DFT results

VSrF₆ in R3̄m, No. 166 by SevenNet-0 (machine-learned potential) -> mean atomic volume 13.4 Å3/atom
HgCdZnO₃ in P1, No. 1 by DFT-PBEsol -> bulk modulus B 111 GPa